Calculated properties

When a 6-atom Fe cluster on bare WC(0001), ending in W (lowest form found, unreacted with the surface) is calculated with r2SCAN+rVV10 (remark: this method missed its lab check; a larger cell may hold a lower, longer shape), the binding energy per atom against isolated adatoms (positive if bound) is 0.24 eV, the energy to detach one atom as an isolated adatom is 0.41 eV, the energy per atom relative to the bulk metal is 0.33 eV, the binding energy per atom against free atoms (positive if bound) is 4.55 eV, the energy to split into adsorbed clusters of 4 and 2 atoms is 0.61 eV and the energy to split into adsorbed clusters of 3 and 3 atoms is 0.46 eV. We ran r2SCAN molecular dynamics on the recoil ejection of AlF from the surface of rearranged form of amorphous Al2O3 with F, then modified (O replaced by 2 F: 5.4 per nm²) (AlF (bridging ligands included) given a 13.33 eV kick normal to and out of the surface, 1 Al-O, 3 Al-F and 1 F-Al bonds to the surface, Al lying 2.14 Å below the top atom, 1.11 nm² lateral cell, 0 K, one MD run, desorbing fragment = kicked atoms with retained ligands, minus any that broke loose) (remark: a learned potential made the glass) and found that its kinetic energy of the departing fragment along the normal (at 7.3 fs) is 11.27 eV, its kinetic energy of the departing fragment along the normal (at 14.97 fs) is 8.61 eV, its kinetic energy of the departing fragment along the normal (at 24.33 fs) is 6.07 eV, its kinetic energy of the departing fragment along the normal (at 35.51 fs) is 3.58 eV, its kinetic energy of the departing fragment along the normal (at 50.03 fs) is 1.83 eV and its kinetic energy of the departing fragment along the normal (at 70.38 fs) is 1.28 eV. We ran r2SCAN+rVV10 on the reaction O(g) → O(surface) on initially bare Ir(111), after adsorbing 15.7 O per nm² (0.76 nm² cell) (remark: this method missed its lab check; a rebuilt layer, which a real surface needn't reach) and found that its mean reaction energy (from zero up to this coverage) is -4.11 eV. We ran DFT (PBEsol) on (Mg, Hf) co-doped layered hexagonal Al0.75Sc0.25N with 2.08% Mg and 2.08% Hf on the cation sites, layers held flat (0 GPa, Al34Sc12HfMgN48 quasirandom supercell, single configuration) (remark: the same calculation in HSE06 missed its lab check) and found that its computed band gap (counting any defect levels) is 1.8 eV. When the reaction Ni(Me-amd)2* → Ni(CH3NC(CH3)NCH2)(Me-amd)* + H* on Ni/Si-terminated NiSi(111) precovered with 3.9 CH3 per nm² (1.54 nm² cell, Me-amd: N,N'-dimethylacetamidinate) is calculated with r2SCAN+rVV10//rev-vdW-DF2 (remark: the same calculation in rev-vdW-DF2 missed its lab check on clean surfaces' barriers; the layer rearranges into a higher form than its reference, and a lower one may exist), the activation barrier from the adsorbed reactant is 0.85 eV, the energy of the transition state relative to the gas-phase reactant is -2.67 eV and the energy of the transition state less that on the clean surface, both relative to the gas is 1.19 eV. We ran r2SCAN+rVV10 on a lone Ni adatom at a step of Cu(100) whose edge runs along a close-packed row (remark: this method missed its lab check on barriers) and found that its hopping barrier on the upper terrace is 0.673 eV, its hopping barrier along the step's foot is 0.422 eV, its barrier for descending the step by a hop, from its upper edge is 0.984 eV, its Ehrlich-Schwoebel barrier by a hop (descent saddle less terrace saddle) is 0.358 eV, its barrier for descending the step by exchange, from its upper edge is 0.549 eV and its Ehrlich-Schwoebel barrier by exchange (descent saddle less terrace saddle) is -0.078 eV. When the reaction In (second layer) + Si (top layer) → In (top layer) + Si (second layer) (direct exchange between the top two layers; the two bonded atoms swap places directly, with no adatom or vacancy to help) on biaxially strained (+3.0%) clean Si(001)-(2×1) (A = 2.51 nm² per surface cell) is calculated with RPBE//r2SCAN+rVV10 (remark: not checked against measurements; a bare dimer is flat rather than buckled in some state; on this stretched face a flat dimer may be lower), the reaction energy is -0.67 eV. When the reaction Ti(CH3CH(CH3)O)4* → Ti(CH3CH(CH3)O)3(CH3C(CH3)O)* + H* on Si-terminated C54-TiSi2(111) precovered with 2.8 CH3CH(CH3)O per nm² (1.82 nm² cell) is calculated with rev-vdW-DF2 (remark: this method missed its lab check on clean surfaces' barriers; the surface itself rearranges; the search may have missed a lower arrangement of the layer), the activation barrier from the adsorbed reactant is 1.72 eV and the energy of the transition state relative to the gas-phase reactant is 0.74 eV. When a short-circuited bottom SrRuO3(001) (SrO-terminated) / tetragonal P4mm BaTiO3(001) / top SrMoO3(001) (SrO-terminated) capacitor (17 cation planes thick, ending in TiO2, cubic perovskite SrRuO3 and cubic perovskite SrMoO3 strained to fit the film, abrupt single-domain model, polarized away from the top interface, reached by spontaneous reversal from the opposite polarity, at the interface that the polarization points toward) is calculated with r2SCAN+rVV10 (remark: not checked against measurements), the distance from the film's outermost cations to the electrode's first plane is 1.88 Å, the buckling of the electrode's first plane is 0.12 Å, the Bader charge of the nearer half of the electrode is 0.53 e/nm², the mean Bader charge of the film's outermost O is -1.32 e and the greatest height of the film's O beyond its outermost cations is -0.09 Å. We ran HSE06 hybrid DFT on a nearest-neighbor N_i–N_i pair in 4H-SiC (energetically preferred configuration in each charge state) (remark: not checked against measurements) and found that its change in formation energy at a hydrostatic volume change of -1.5% (charge -2, Fermi level at the valence band top) is 419 meV, its change in formation energy at a hydrostatic volume change of +1.5% (charge -2, Fermi level at the valence band top) is -408 meV, its change in formation energy at -2% biaxial strain in the (001) plane (charge -2, Fermi level at the valence band top) is 739 meV, its change in formation energy at +2% biaxial strain in the (001) plane (charge -2, Fermi level at the valence band top) is -1081 meV, its change in formation energy at -1% strain under uniaxial stress along [100] in the most favourable orientation (charge -2, Fermi level at the valence band top) is -36 meV and its change in formation energy at +1% strain under uniaxial stress along [100] in the most favourable orientation (charge -2, Fermi level at the valence band top) is -286 meV. When Ru_N defect in a freestanding h-BN monolayer is calculated with r2SCAN+rVV10 (remark: depends on the cell's size; not checked against measurements), the formation energy when neutral (from hcp Ru and N2 gas) is 8.44 eV. We ran HSE06-D3(BJ)//r2SCAN+rVV10 on the reaction O-Zr(C5H5)(NMe2)2* + H2O → O-Zr(C5H5)(NMe2)(OH)* + HNMe2 (co-reactant's ligand exchange; following O-H* + ZrCp(NMe2)3 → O-Zr(C5H5)(NMe2)2* + HNMe2; the grafted Zr is bonded to two O and one OH of the surface) on hydroxylated monoclinic ZrO2(001), with 7.5 bridging OH per nm² (1.07 nm² cell) (remark: r2SCAN+rVV10 missed its lab check on barriers; a higher saddle may lie on the way; the barrier may be largely the molecule's release from another site) and found that its activation barrier (from the adsorbed state) is 0.82 eV, its transition-state energy (relative to the separated reactants) is -0.02 eV and its reverse barrier (from the adsorbed products) is 1.20 eV.